Computed values

| Crystal | Space group | Method | Shear modulus μ [GPa] | Young's modulus (Y) [GPa] | experimental value |
|---|---|---|---|---|---|
| CoIr7 | Fm-3m | r²SCAN | 215 | 534 | - |
| Zr4VMn6Si | P-3m1 | r²SCAN | 76 | 179 | - |
| BeCrN2 | R3m | r²SCAN | 199 | 487 | - |
| Nb2Mn4Ga3C3 | Cmcm | r²SCAN | 100 | 241 | - |
| LiZn2ScS4 | R-3m | r²SCAN | 31 | 79 | - |
| HfTi2O | Cmmm | r²SCAN | 108 | 264 | - |
| LaMn2Si2 | I4/mmm | r²SCAN | 68 | 161 | - |
| Rh3PtIn2Sb2 | Pm | r²SCAN+rVV10 | 41 | 111 | - |
| Co13Pt3 | R3m | r²SCAN | 94 | 247 | - |
| gamma-Ca2SiO4 | Pnma | r²SCAN | 53 | 135 | Ca2SiO4 (phase not stated): Young's modulus = 140 GPa |
| VN | I4/mmm | r²SCAN | 148.2 | 375 | VN (Fm-3m): shear modulus = 159 GPa (isotropic average); VN (NaCl type, Fm-3m): Young's modulus = 357 GPa |
| Gd2W2O9 | P21/c | r²SCAN | 59 | 153 | - |
| Co4Rh | I4/m | r²SCAN | 97 | 252 | - |
| Mn6RhAl | Amm2 | r²SCAN | 49 | 128 | - |
| Li2Al3AsS4 | I-4m2 | r²SCAN | 28 | 72 | - |
| PtSnO4 | Pmc21 | r²SCAN | 61 | 151 | - |